| Formula | Case | Method | Remark | Result |
|---|---|---|---|---|
| Si dangling bond (backed by two Si and one O) near the interface of SiO2 on Si(001) under 1.5% biaxial compression | 0.7 Å into the Si from interface 2, total charge 0, reaction: Si• + H2 → Si-H + H | r2SCAN + harmonic transition-state theory | one path at one site in one model; the released atom ends up bonded, not free; only H's modes are counted; no tunnelling; the same calculation in HSE06 missed its lab check | kH/kD for the forward reaction at 125 °C 4.6; kH/kD for the forward reaction at 400 °C 2.8; hydrogen-to-deuterium isotope effect on the backward reaction rate at 125 °C 3.6; hydrogen-to-deuterium isotope effect on the backward reaction rate at 400 °C 2.2 |
| a Ga dangling bond (backed by three N) near the interface of SiO2 on the polar faces of Al0.25Ga0.75N | 0.6 Å into the Al0.25Ga0.75N from interface 1, the metal face, (0001), of Al0.25Ga0.75N against SiO2, total charge 0, reaction: among the atoms of Ga• + NH3, a step that breaks N-H and forms Ga-H | r2SCAN + harmonic transition-state theory | one path at one site in one model; a more direct path may be much lower; only H's modes are counted, with one too many at the saddle; no tunnelling; not checked against measurements | kH/kD for the forward reaction at 125 °C 3.5; kH/kD for the forward reaction at 400 °C 1.9 |
| As dangling bond with two Ga and one Al back bonds near the interface between Al2O3 and As-terminated GaAs(001) | 1.0 Å into the GaAs from interface 2, the lower As-terminated (001) face of GaAs against Al2O3, total charge 0, reaction: As-H + H2O → As-OH + H2 | r2SCAN + harmonic transition-state theory | one path at one site in one model; more than one step, with one saddle converged; only H's modes are counted; no tunnelling; not checked against measurements | kH/kD for the forward reaction at 125 °C 1.0; kH/kD for the forward reaction at 400 °C 1.2; hydrogen-to-deuterium isotope effect on the backward reaction rate at 125 °C 1.1; hydrogen-to-deuterium isotope effect on the backward reaction rate at 400 °C 1.4 |
| In dangling bond with two P and one O back bonds near the interface between Al2O3 and In-terminated InP(001) | 0.5 Å into the InP from interface 1, the upper cation-terminated (001) face of InP against Al2O3, total charge 0, reaction: In-H → bare In + H in a nearby bond | r2SCAN + harmonic transition-state theory | one path at one site in one model; the bonds that change differ from those named; only H's modes are counted; no tunnelling; not checked against measurements | kH/kD for the forward reaction at 125 °C 1.7; kH/kD for the forward reaction at 400 °C 1.5; hydrogen-to-deuterium isotope effect on the backward reaction rate at 125 °C 2.2; hydrogen-to-deuterium isotope effect on the backward reaction rate at 400 °C 1.8 |
| N dangling bond bonded to three Ga, close to the interface of SiO2 on polar GaN faces | 0.9 Å into the GaN from interface 2, the N face, (000-1), of GaN against SiO2, total charge 0, reaction: N-H + H′2 → N-H′ + HH′ | r2SCAN + harmonic transition-state theory | one path at one site in one model; only H's modes are counted; no tunnelling; not checked against measurements | kH/kD for the forward reaction at 125 °C 2.3; kH/kD for the forward reaction at 400 °C 2.3; hydrogen-to-deuterium isotope effect on the backward reaction rate at 125 °C 2.3; hydrogen-to-deuterium isotope effect on the backward reaction rate at 400 °C 2.3 |
| dangling bond of O3≡Si• type near the SiO2/Si0.5Ge0.5(001) interface (Si0.5Ge0.5 strained to Si) | 3.6 Å into the amorphous SiO2 from interface 2, total charge 0, reaction: Si-F + H2O → Si-OH + HF | r2SCAN + harmonic transition-state theory | one path at one site in one model; only H's modes are counted; no tunnelling; not checked against measurements | kH/kD for the forward reaction at 125 °C 3.8; kH/kD for the forward reaction at 400 °C 2.4 |